| formula | system | method | remark | ¹⁴N nuclear quadrupole coupling constant [MHz] |
|---|---|---|---|---|
| aluminum nitride | Co replacing Al, charge -2, spin 1, about C1 symmetry, nucleus: N with 3 Al at 1.81 to 1.82 Å and 1 Co at 2.11 Å, 2.11 Å from the atom with the most spin | DD-PBE0 on HSE06 geometries | the sign means little, as η is near 1 | -0.37 |